Simulation summary

When the etch step (*Ge)GeCl3 + Cl(g) → *Ge• + GeCl4(g) (Cl• breaking the last Ge-Ge back bond; once the site has reacted with 2 Cl2) on Si0.5Ge0.5(100) 2×1 with a single Cl bonded to each dimer atom (at a site where one Ge atom starts bonded to Cl at 2.17, Cl at 2.17, Cl at 2.18, Ge at 2.57 Å, 1.22 nm² cell) is calculated with RPBE//r²SCAN+rVV10 (remark: not checked against measurements; includes the strain of a crowded layer; one random arrangement of the alloy; without the halogen atom's spin-orbit coupling), the pre-reaction adsorption energy, negative for a bound state is -0.14 eV, the ΔE_r from isolated reactants to desorbed products is -4.83 eV and the ΔE from separated reactants to adsorbed products, prior to desorption is -4.61 eV. When the reaction Mg-O-H* + HfCl4 → Mg-O-HfCl3* + HCl (next cycle's ligand exchange; following O-H* + MgCp2 → O-Mg(C5H5)* + CpH and then O-Mg(C5H5)* + H2O → O-Mg(OH)* + CpH; the grafted Mg is bonded to two O and one OH of the surface) on α-cristobalite SiO2(101) with 4.9 single silanols per nm² (1.63 nm² cell) is calculated with HSE06-D3(BJ)//r²SCAN+rVV10 (remark: not checked against measurements; other bonds change too; the reference surface relaxed to a lower form), the adsorption energy prior to reaction, negative for binding is -2.30 eV, the reaction energy after desorption of the gaseous product, relative to the separated reactants is -0.18 eV, the energy of the adsorbed products relative to the separated reactants, before desorption is -0.68 eV and the desorption energy of the gas-phase product is 0.50 eV. When the reaction SiH2Cl2(g) → SiH2Cl* + Cl* (dissociative adsorption) at the two atoms of one dimer (bare Si and bare Si) on H-covered silicon (001) surface with 2×1 periodicity, apart from the reaction site, containing one C atom in the nearest like top-layer site not bonded to the reaction site (2.36 nm² cell) is calculated with HSE06-D3(BJ)//r²SCAN+rVV10 with a CCSD(T) cluster correction (remark: not checked against measurements), the adsorption energy prior to reaction, negative for binding is -0.50 eV and the reaction energy from separated reactants to product is -2.38 eV. We ran HSE06-D3(BJ)//r²SCAN+rVV10 on the reaction AsH3(g) → AsH2* + H* (dissociative adsorption) at two top atoms that surface each other across a trough (bare Si and bare Si) on Si(110) with H termination away from the reaction site (1.25 nm² cell) (remark: not checked against measurements) and found that its adsorption energy prior to reaction, negative for binding is -0.37 eV and its reaction energy from separated reactants to product is -2.81 eV. We ran r²SCAN+rVV10 on the ligand transfer O* + SOCl2 → O-SOCl* + Cl*, which hands Cl to a top Ni atom (originally bonded to 5 O) on bare (100) facet of NiO (1.38 nm² cell) (remark: not checked against measurements; a surface atom is also pulled from its site) and found that its pre-reaction adsorption energy, negative for a bound state is -2.11 eV. We ran RPBE//r²SCAN+rVV10 on the reaction GeH4(g) → GeH3* + H* (dissociative adsorption) at the two atoms of one dimer (bare Ge and bare Ge) on clean Ge(001)-2×1 at an in-plane strain of +1.5% (2.64 nm² cell) (remark: not checked against measurements) and found that its adsorption energy prior to reaction, negative for binding is 0.17 eV and its reaction energy from separated reactants to product is -0.97 eV. When the reaction H(g) + CH3* → CH2* + H2(g) (abstraction by a radical) at a surface C atom on otherwise H-covered diamond(111) (a neighbouring C bears H, 0.88 nm² cell) is calculated with r²SCAN+rVV10 (remark: not checked against measurements), the adsorption energy prior to reaction, negative for binding is -0.12 eV, the reaction energy after desorption of the gaseous product, relative to the separated reactants is -0.34 eV, the energy of the adsorbed products relative to the separated reactants, before desorption is -0.38 eV and the desorption energy of the gas-phase product is 0.05 eV. When the ligand transfer F* + SiCl4 → Cl* + SiFCl3, which hands Cl to a top Sn atom (originally bonded to 6 F) on SnF4(001) (1.65 nm² cell) is calculated with ωB97M-V//r²SCAN+rVV10 (remark: not checked against measurements), the pre-reaction adsorption energy, negative for a bound state is -0.35 eV, the ΔE_r from isolated reactants to desorbed products is -0.88 eV, the ΔE from separated reactants to adsorbed products, prior to desorption is -1.30 eV and the desorption energy of the volatile product is 0.42 eV. We ran RPBE//r²SCAN+rVV10 on the reaction O-H* + Ti(OiPr)4 → O-Ti(OiPr)3* + iPrOH (first ligand exchange) on hydroxylated α-Al2O3(0001), with 15.3 bridging OH per nm² (1.37 nm² cell) (remark: not checked against measurements) and found that its adsorption energy prior to reaction, negative for binding is 0.87 eV, its reaction energy after desorption of the gaseous product, relative to the separated reactants is 0.82 eV, its energy of the separated products relative to the separated reactants, at the best site found is 0.51 eV, its energy of the adsorbed products relative to the separated reactants, before desorption is 0.91 eV and its desorption energy of the gas-phase product is -0.09 eV. We ran RPBE//r²SCAN+rVV10 on the etch step CH3F(g) → CH3 (on 1 O) + F (on 1 Ti) (CH3F breaking its C-F bond) on bare anatase TiO2(001) (1.28 nm² cell) (remark: not checked against measurements) and found that its pre-reaction adsorption energy, negative for a bound state is -0.21 eV and its reaction energy relative to the separated reactants is -1.95 eV. When the reaction O-H* + AlCl3 → O-AlCl2* + HCl (first ligand exchange) on hydroxylated wurtzite ZnO(0001), with 5.6 bridging OH per nm² (1.08 nm² cell) is calculated with HSE06-D3(BJ)//r²SCAN+rVV10 (remark: not checked against measurements; a more strongly bound state lies off this path; the polar slab has an unscreened field), the adsorption energy prior to reaction, negative for binding is -3.95 eV. We ran RPBE//r²SCAN+rVV10 on the etch step (*N)3SiF + CHF3(g) → (*N)2SiF2 + *N(CHF2) (CHF3 breaking the Si-N back bond) on a-Si3N4 (4.3 F nm⁻², 4.3 NH nm⁻²) (at the Si that starts bonded to F at 1.58, N at 1.73, N at 1.77 and N at 1.80 Å, whose 1.73 Å bond breaks, 1.16 nm² cell) (remark: not checked against measurements; one patch of a glass that a learned potential made; one site of one small amorphous model; the surface is metastable, as it has a lower form) and found that its pre-reaction adsorption energy (negative = favorable) is 0.10 eV and its reaction energy ΔE at the best site identified (product minus isolated reactants) is 0.11 eV. When the reaction Si2H6(g) → Si2H5* + H* (dissociative adsorption) at the two atoms of one dimer (bare Si and bare Si) on adsorbate-free Si(001)-(2×1) with one Ga atom immediately below the reaction site (2.36 nm² cell) is calculated with HSE06-D3(BJ)//r²SCAN+rVV10 (remark: not checked against measurements), the adsorption energy prior to reaction, negative for binding is -0.78 eV and the reaction energy from separated reactants to product is -2.70 eV. When the reaction NH3 → NH2* + H* (dissociative adsorption) on Ru(0001), with a quarter layer of O in hcp hollows (2×2) (1.01 nm² cell) is calculated with r²SCAN+rVV10 (remark: not checked against measurements), the adsorption energy prior to reaction, negative for binding is -1.64 eV, the reaction energy from separated reactants to product is -0.47 eV and the ΔE_rxn from the separated reactants to the product, at the most favourable site found is -1.10 eV. When the reaction O-H* + InCl3 → O-InCl2* + HCl (first ligand exchange) on hydroxylated rutile SnO2(110) with 4.7 on-top OH and 4.7 bridging OH per square nanometre (1.29 nm² cell) is calculated with HSE06-D3(BJ)//r²SCAN+rVV10 (remark: not checked against measurements; sensitive to the slab's thickness), the adsorption energy prior to reaction, negative for binding is -1.94 eV and the energy of the separated products relative to the separated reactants, at the best site found is -0.72 eV. We ran r²SCAN+rVV10 on the reaction PH3(g) → PH2* + H* (dissociative adsorption; PH2 goes to the Si atom and H to the Ge atom) at the two atoms of one dimer (bare Si and bare Ge) on clean Si0.75Ge0.25(001)-2×1, strained to the lattice of Si (−1.0%) (2.36 nm² cell) (remark: not checked against measurements; one random arrangement of the alloy) and found that its adsorption energy prior to reaction, negative for binding is -1.30 eV and its reaction energy from separated reactants to product is -1.89 eV. We ran rev-vdW-DF2//r²SCAN+rVV10 on the reaction N-GaMe2* + NH2 → N-GaMe(CH2)* + NH3 (hydrogen abstraction by a radical; following N-H* + GaMe3 → N-GaMe2* + CH4; the grafted Ga is bonded to one N and one NH2 of the surface) on GaN(10-10), with one NH2 on each top Ga and one H on each top N (0.99 nm² cell) (remark: not checked against measurements; no other adsorption site was searched) and found that its adsorption energy prior to reaction (negative values indicate binding) is -0.22 eV.